MgAuGa (F-43m) by r2SCAN meta-GGA → energy above competing phases 21 meV/atom, states at Fermi level 0.37 per eV per atom
YB3O6 (#2) by r²SCAN+rVV10 → volume 9.9 Å³/atom
K3Au (#63) by r²SCAN+rVV10 → volume 46.0 Å³/atom
SrCu2TiS4 (#40) by r²SCAN+rVV10 → density 3.90 g/cm³, cohesive energy 4.71 eV/atom